Calculations on tetrakis(dimethylamido)hafnium adsorbed on a full inhibitor layer of acetylacetone (enol) (bound by Hacac + OH* → C5H7O2* + H2O; 3.3 per nm²), less one molecule per cell, on amorphous HfO2 surface with an OH density of 6.7 nm⁻² (at a gas pressure of 10 Pa, in a 1.19 nm² simulation cell) with transition-state theory on rev-vdW-DF2//r2SCAN+rVV10 (remark: not checked against measurements; one patch of a glass that a learned potential made; with estimated vibrations) yield a lg θeq for molecular adsorption at 250 °C, with no reactions considered of -10.1.
With r2SCAN+rVV10, we obtain for SiH3(NEt2) adsorbed on bare NiSi(010), in the setting Pnma, whose b is the shortest axis (coverage 0.89 per nm², intact) (remark: not checked against measurements; the thin slab distorts; the surface is metastable, as it has a lower form) an E_ads (negative for stable adsorption) of -2.35 eV.